compound & case & method & remark & ⁷⁵As isotropic hyperfine coupling constant a$_{iso}$ [MHz] & ⁷⁵As anisotropic hyperfine constant b (A∥ = a + 2b) [MHz] \\
\hline
ZB GaAs & Si-H pair (Si$_\text{Ga}$–H$_\text{i}$), charge +1, spin 1/2, about C3v symmetry, nucleus: As with 4 Ga at 2.44 to 2.45 Å, 8.5 Å from the atom with the most spin, mean of 3 alike & PBEsol on HSE06 geometries & this charge is never the stable one; the isotropic part lacks core polarization; in a test radical the isotropic part was over 25% off the all-electron value & 20.0 & 2.68 \\